When CdSn4Se5 [I4/m, no. 87] (+1.5% (001) biaxial strain) is calculated with rMS-RPBEl (remark: doubtful: the cells may differ in a second way, such as a distortion that only some of them made, so their differences needn't come from the stated change), the V/N is 27.6 A^3/atom.